BiCa₂MgSb (No. 36) / PBEsol / enthalpy of formation: -0.8 eV per atom
Ca₆Zn₅Ga intermetallic (No. 65) / GAM / DOS near EF (about ±0.4 eV): 0.647 states/eV per atom
potassium palladium fluoride K₂PdF₆ (No. 164), Ni_Pd defect, 1 out of 6 / r2SCAN / unit-cell parameter a: 5.680 Å / lattice parameter c: 4.620 Å / average distance from the impurity site to the 6 nearest atoms: 1.782 Å / change in cell volume per atom: -0.907 %
RbTlClBr (P4/mmm), neutral Br interstitial, 32-atom cell / r2SCAN / maximum host-atom displacement Δr_max: 1.161 Å
Al₂BGa₄P₇ (No. 160) / PBEsol / calculated widest gap in the density of states around EF: 0.682 eV / calculated energy gap between occupied and unoccupied states: 0.682 eV
Ti₂WNi intermetallic (No. 225) / r2SCAN+SOC / DOS near EF (about ±0.4 eV): 0.631 states/eV per atom
titanium copper boride TiCuB (No. 63) / PET-OMAD-S (machine-learned potential) (remark: without LO-TO splitting) / highest phonon wavenumber at q = 0 (without LO–TO splitting): 849 cm^-1
rubidium antimonide RbSb₂ (No. 12), (110) surface plane, d_slab = 15.9 Å / PBEsol / average nearest-neighbour interatomic distance: 3.073 Å / slab thickness between the outermost nuclei: 15.36 Å / shortest interatomic distance: 2.696 Å
CaScZnGa intermetallic (No. 216), (110) surface plane, d_slab = 9.7 Å / HSE06 / work function Φ: 3.2 eV
WO2 (Fm-3m), (110) surface, 13.8 Å film / optB86b-vdW / calculated electronic band gap: 0.0 eV
Fe₇Ir intermetallic (No. 139), (100) surface plane, d_slab = 6.0 Å / r2SCAN+rVV10 / DOS near EF (about ±0.2 eV): 0.862 states/eV per atom / highest spin moment of any atom: 3.120 μ_B
Sr5PbTe6 (P-31m) / PBEsol / harmonic average of the effective mass of holes over crystal directions: 0.558 m₀ / Voigt–Reuss–Hill shear modulus: 19.83 GPa / Hill Young's modulus EH: 50.37 GPa / highest zone-center phonon frequency of the computed cell: 156.5 cm^-1 / ΔE_mix vs. P63/mmc SrTe and P63/mmc PbTe: 5.280 meV per atom / Poisson's ratio (Voigt–Reuss–Hill average): 0.270
La2Pt2Au (P4/mbm) / r2SCAN / DOS near EF (about ±0.4 eV): 0.537 states/eV per atom
Co₂ZnSn₄ intermetallic (No. 166), (101̄1) surface plane, d_slab = 7.2 Å / BLYP / work function Φ: 3.9 eV
ZrAu intermetallic (No. 129), (001) surface plane, d_slab = 12.6 Å / HSE06 / work function Φ: 4.0 eV
scandium platinum aluminum silicide Sc₂Pt₄AlSi₃ (No. 115) / r2SCAN / unit-cell parameter a: 3.939 Å / lattice parameter c: 10.55 Å
NbW, (111) film, about 7 Å thick, with Mo for the outermost Nb / HSE06 / work function Φ: 4.3 eV
Ag₂BeS₄Si (No. 82), In_Si defect, 1 out of 5 / mBEEF (remark: doubtful: it includes the strain energy of another functional's geometry) / energy of substitution: 1.5 eV
O₃SiZn (No. 160), N_O defect (site 1 of 3), 8.33% N substitution / WC / net spin magnetization integrated over the cell: 1 μ_B / highest spin moment of any atom: 0.279 μ_B
TiPtAl₅ intermetallic (No. 123), v_Al[0] defect (11-fold site), 28 atoms/cell / HSEsol / DOS near EF (about ±0.4 eV): 0.338 states/eV per atom
Pt12AuSb3 (P4/mmm), neutral Sb interstitial, 32-atom cell, from the pure elements / OFR2 (remark: doubtful: it includes the strain energy of another functional's geometry) / formation energy: 6.3 eV
AsSe₃Ti₃(0001) (No. 176), d_slab = 8.8 Å / PBEsol / DOS near EF (about ±0.2 eV): 1.036 states/eV per atom
Mg3Pt4Zn (C2/m), In substituting for Zn, 1 in 4 / SCAN+rVV10 (remark: doubtful) / DOS near EF (about ±0.4 eV): 0.235 states/eV per atom
Pb3CdSSe3 (Cm) / r2SCAN+rVV10 (remark: doubtful) / effective mass of electrons: 0.23 m₀